Q: What does DFT-LDA give for Au1 Ba2 P1 (space group No. 166) (remark: doubtful: it includes the strain energy of another functional's geometry)?
A: The ΔE (vs. Fm3̄m phase) is 82.31 meV atom⁻¹.

Q: What does vdW-DF3-opt2 give for L12 Cu₃Al (space group No. 221) (remark: doubtful: it includes the strain energy of another functional's geometry)?
A: The ΔE (vs. Fm3̄m phase) is -14.85 meV atom⁻¹.

Task: estimate the HSEsol+SOC result for V1 W3 (space group No. 71) (remark: doubtful: it includes the strain energy of another functional's geometry).
Answer: ΔE (vs. Fm3̄m phase) 9.07 meV atom⁻¹

Task: estimate the WC result for Ag1 Au1 Mg2 (space group No. 225) (initial symmetry I4/mmm) (remark: doubtful: it includes the strain energy of another functional's geometry).
Answer: ΔE (vs. Fm3̄m phase) -2.07 meV atom⁻¹

Q: What does HSE give for zirconium monogermanide (space group No. 216) (remark: doubtful: it includes the strain energy of another functional's geometry)?
A: The ΔE (vs. Fm3̄m phase) is 1060 meV atom⁻¹.